DFT results

trigonal PuRb2Cl6 (P-3m1, trigonal)
functional: PBEsol
remark: doubtful
conduction-band effective mass: 2.99 m₀

orthorhombic CoFeSi (Pnma, orthorhombic), +1.2% biaxial strain in the (010) plane
functional: HSE06
magnetic moment: 1.22 Bohr magnetons per atom

orthorhombic RhSr2CdO5 (Immm, orthorhombic)
functional: PET-MAD-S 1.6 (machine-learned potential)
frequency of the lowest Γ-point optical mode (negative values denote imaginary frequencies): -131.1 cm^-1

trigonal TlHgRbCl6 (P312, trigonal), on the lattice of CsHgTlCl6
functional: HSE12s
theoretical direct gap E_g,dir: 3.492 eV

AgH2OCl (Pmma), +2% biaxial strain in the (001) plane, other dimensions held
functional: PBEsol
lowest photon energy hν with α ≥ 10 μm⁻¹: 3.679 eV
optical reflectivity at a wavelength of 589 nm: 11.79 %
index of refraction at 589 nm: 2.045
k (589 nm): 0.016
index of refraction at 193 nm: 1.928
k (193 nm): 0.649

rhombohedral Pd2CuSn3 (R-3c, rhombohedral)
functional: SevenNet-l3i5 (machine-learned potential)
remark: without LO-TO splitting
highest phonon wavenumber at q = 0 (without LO–TO splitting): 206 cm^-1

cubic ZnIrCrTi (F-43m, cubic), -3% uniaxial strain along [001], other dimensions held
functional: PBEsol
theoretical E_g: 0.00 eV

PtCu (Pmmn)
functional: RPA@r2SCAN
formation energy from the elements: -0.12 eV per atom

AlBN2 (P-4m2), -1.5% biaxial strain in the (110) plane
functional: HSE06@PBE
theoretical direct gap E_g,dir: 4.354 eV

V7Ru (Im-3m)
functional: PBEsol
D(E) averaged from about 0.2 eV below to about 0.2 eV above E_F: 1.367 states/eV per atom

Ti3SnSe3Te5 (P3m1)
functional: r2SCAN+rVV10
formation energy from the elements: -0.66 eV per atom

BeCd3S4 (P-43m)
functional: r2SCAN
Hill-averaged Poisson ratio: 0.342
polycrystalline P-wave velocity: 4.771 km s⁻¹
aggregate shear-wave velocity V_S: 2.337 km s⁻¹
Debye characteristic temperature from elastic data: 278.1 K